Q: What does GGA-PBEsol give for the band of the symmetric N-C stretch of CH3 bonded to N (one mode per cell) at the reacting site before the step SiMe3* → SiMe2* + Me* (earlier: SiMe3(NMe2) dissociates at its bond to NMe2) on bare Al(111) (1.1 nm² cell) (remark: such values missed their lab check in r2SCAN+rVV10)?
A: The harmonic frequency ω is 901 1/cm.

Q: What does optB88-vdW on rev-vdW-DF2 geometries give for an ordered monolayer of the phosphonic acid C7H9O3P (R-PO(OH)2 → RPO3H* + ½ H2, R = benzyl) on bare Pt(111) (4.28 molecules per nm², 2 per cell) (remark: not checked against measurements; noisy by about 0.05 eV)?
A: The work function of the unfunctionalized surface is 5.99 eV.

Task: estimate the r²SCAN result for a Ga atom (bonded to 5 O; 3.53 Å from the defect) at interstitial H (charge +1; as a hydroxyl; nearest metals Ga at 2.5 Å, In at 2.6 Å, Ga at 2.7 Å, Ga at 2.8 Å and In at 3.2 Å) in non-crystalline In-Ga oxide of metal composition In:Ga = 1:2 (remark: not checked against measurements; a learned potential made the glass; without the cell's charged background, about 0.2 eV higher per unit of positive charge; with the core hole its sign may differ).
Answer: ΔE<sub>B</sub>(Ga 1s, initial state) with respect to the pristine-film Ga average 0.22 eV and defect-induced initial-state shift in the Ga 1s binding energy of the same atom 0.13 eV

Q: What does r2SCAN on r2SCAN+rVV10 geometries give for an F atom (in F5W; bonded to W, and to Mg of the surface; one of 3 alike) of the adsorbed product of the step WF6 → WF5* + F* on pristine MgO (100) facet (adsorbate coverage of 0.71 per nm²) (remark: the product may have lower forms)?
A: The ground-state partial charge on F from Bader analysis is -0.74 e, the final-state partial charge on F from Bader analysis, including the charge of the core hole is -0.01 e, the Bader electron gain ΔN of the adsorbate in response to core ionization (overestimates the transferred charge) is 0.26 and the highest minus lowest initial-state F 1s core-level shift (CLS) among like atoms is 0.33 eV.

Q: What does r2SCAN on HSE06 geometries give for the lithium-boron pair (Li<sub>i</sub>–B<sub>Si</sub>) in α-quartz SiO<sub>2</sub> (charge -1, spin 1/2, about C1 symmetry, nucleus: Si with 4 O at 1.60 to 1.63 Å, 3.17 Å from the atom with the most spin) (remark: this charge is never the stable one)?
A: The net spin within the atom's Voronoi cell is 0.014 electrons.

Q: What does HSE06 on r2SCAN geometries give for a Zn atom (bonded to 4 O; 3.77 Å from the defect) at an O vacancy (charge 0; the missing O was bonded to 3 In; nearest metals In at 2.0 Å, In at 2.3 Å, In at 2.6 Å, Zn at 3.2 Å and Zn at 3.3 Å) in non-crystalline In-Zn oxide of metal composition In:Zn = 1:1 (remark: such values missed their lab check; a learned potential made the glass; it may ionize in a larger cell)?
A: The ⁶⁷Zn NMR quadrupolar coupling parameter C_Q is 20.8 MHz.

Q: What does DD-PBE0 on r2SCAN geometries give for densified glassy SiO<sub>2</sub> with a single Ni interstitial (q = -1, midgap Fermi level, mean over the most stable site in each supercell) (remark: not checked against measurements; the glass is a bond-switching model)?
A: The solution energy relative to a free Ni atom is 1.70 eV.

Q: What does r2SCAN+rVV10 on rev-vdW-DF2 geometries give for an ordered monolayer of the aminosilane C16H34F3NSi (O-H* + R-SiMe2(NMe2) → O-SiMe2R* + HNMe2, R = 12,12,12-trifluorododecyl) on hydroxylated α-Al2O3(0001), with 15.3 bridging OH per nm² (2.04 molecules per nm², 2 per cell) (remark: this kind of calculation missed its lab check; such changes were mostly too negative)?
A: The ΔΦ (vacuum level shift, no band bending) is 0.72 eV.